{"formula": "lanthanum zirconium tantalum nitride (LaZrTaN₃)", "sg": "P2₁/m", "xc": "DFT-r2SCAN", "average DOS within approximately ±0.4 eV of the Fermi level [states/eV per atom]": 0.303}
{"formula": "TiW4Si10", "sg": "I4/mmm", "xc": "DFT-PBEsol", "average DOS within approximately ±0.4 eV of the Fermi level [states/eV per atom]": 0.204}
{"formula": "copper tin arsenide (Cu₅SnAs)", "sg": "P4/mmm", "case": "neutral missing arsenic atom (V_As), cell size N_atoms = 28", "xc": "DFT-HSE06", "average DOS within approximately ±0.4 eV of the Fermi level [states/eV per atom]": 0.214}
{"formula": "tantalum molybdenum chromium carbide (Ta₂Mo₃CrC₆)", "sg": "P3m1", "case": "silicon-on-carbon substitution (Si_C) (site 1 of 6), sublattice concentration 1/24", "xc": "r2SCAN+SOC", "average DOS within approximately ±0.4 eV of the Fermi level [states/eV per atom]": 0.446}
{"formula": "intermetallic La₃In₃Ga", "sg": "P-1", "case": "neutral missing lanthanum atom (V_La) (8-fold site), cell size N_atoms = 28", "xc": "DFT-r2SCAN", "average DOS within approximately ±0.4 eV of the Fermi level [states/eV per atom]": 0.768}
{"formula": "intermetallic PtAu₂Zn", "sg": "P4mm", "case": "aluminum-on-zinc substitution (Al_Zn), doped with 12.5% aluminum", "xc": "DFT-r2SCAN", "average DOS within approximately ±0.4 eV of the Fermi level [states/eV per atom]": 0.295}
{"formula": "Pt2AgCuAl4", "sg": "Pmm2", "case": "Ge substituting for Al (site 4 of 4), 1 in 16", "xc": "DFT-r2SCAN", "average DOS within approximately ±0.4 eV of the Fermi level [states/eV per atom]": 0.275}
{"formula": "Y5Ni2Sn", "sg": "Fmmm", "case": "neutral Sn vacancy, 32-atom cell", "xc": "HISS", "average DOS within approximately ±0.4 eV of the Fermi level [states/eV per atom]": 0.770}
{"formula": "intermetallic TiCrAl₆", "sg": "P4/mmm", "case": "neutral missing chromium atom (V_Cr), cell size N_atoms = 32", "xc": "SCAN+rVV10", "average DOS within approximately ±0.4 eV of the Fermi level [states/eV per atom]": 0.342, "spin polarization near the Fermi level [%]": -18.87, "total magnetic moment per cell [Bohr magnetons]": 5.024, "largest local magnetic moment (spin contribution) [Bohr magnetons]": 2.795}
{"formula": "lanthanum iron aluminum silicide (La₃FeAl₃Si₂)", "sg": "P31m", "case": "neutral missing lanthanum atom (V_La), cell size N_atoms = 27", "xc": "DFT-PBEsol", "remark": "doubtful: the cell isn't fully relaxed", "average DOS within approximately ±0.4 eV of the Fermi level [states/eV per atom]": 0.617, "spin polarization near the Fermi level [%]": -2.39, "total magnetic moment per cell [Bohr magnetons]": 0.207, "largest local magnetic moment (spin contribution) [Bohr magnetons]": 1.616}
{"formula": "yttrium sulfide (Y₅S₆)", "sg": "C2/m", "xc": "DFT-HSE06", "average DOS within approximately ±0.4 eV of the Fermi level [states/eV per atom]": 0.310}
{"formula": "magnesium aluminum boride (Mg₂Al₃B₁₀)", "sg": "P6/mmm", "xc": "HLE17", "average DOS within approximately ±0.4 eV of the Fermi level [states/eV per atom]": 0.090}
{"formula": "palladium bismuth telluride (Pd₂BiTe₃)", "sg": "P-3m1", "case": "molybdenum-on-bismuth substitution (Mo_Bi), sublattice concentration 1/6", "xc": "DFT-PBEsol", "average DOS within approximately ±0.4 eV of the Fermi level [states/eV per atom]": 0.549}
{"formula": "ordered Sc₂Co₃In₀.₅Ga₀.₅", "sg": "P-3m1", "xc": "PBEsol+SOC", "remark": "doubtful", "average DOS within approximately ±0.4 eV of the Fermi level [states/eV per atom]": 1.168, "largest local magnetic moment (spin contribution) [Bohr magnetons]": 0.312}
{"formula": "Sr2Au3AgAl4", "sg": "C222", "case": "Cd substituting for Al (site 3 of 3), 1 in 12", "xc": "r2SCAN+SOC", "average DOS within approximately ±0.4 eV of the Fermi level [states/eV per atom]": 0.449}
{"formula": "intermetallic CaNb₆Sn₆", "sg": "P6/mmm", "case": "gallium-on-tin substitution (Ga_Sn) (site 1 of 3), sublattice concentration 1/12", "xc": "DFT-HSE06", "average DOS within approximately ±0.4 eV of the Fermi level [states/eV per atom]": 0.425}